Calculated properties

With r2SCAN+rVV10 and r2SCAN, we obtain for Cs3In2Br9 (space group P63/mmc) an electron Frohlich coupling of 4.26, an electron polaron binding of 64 meV, an electron polaron mass of 2.1 m_e, a hole Frohlich coupling of 6.56 and a mean longitudinal polar phonon of 14 meV.
With DFT (r2SCAN), we obtain for Al5O6(BO3) (space group Cmc21) an electron Frohlich coupling of 2.09, an electron polaron binding of 194 meV, an electron polaron mass of 0.75 m_e, a hole Frohlich coupling of 10.8 and a mean longitudinal polar phonon of 90 meV.
With DFT (r2SCAN), we obtain for SrCuAlSe3 (space group P21/m) an electron Frohlich coupling of 1.37, an electron polaron binding of 40 meV, an electron polaron mass of 0.72 m_e, a hole Frohlich coupling of 1.97, a hole polaron binding of 58 meV and a hole polaron mass of 1.4 m_e.
With DFT (r2SCAN), we obtain for samarium orthoantimonate (SmSbO4) (space group P21/c) an electron Frohlich coupling of 1.97, an electron polaron binding of 125 meV, an electron polaron mass of 0.77 m_e, a hole Frohlich coupling of 7.64 and a mean longitudinal polar phonon of 62 meV.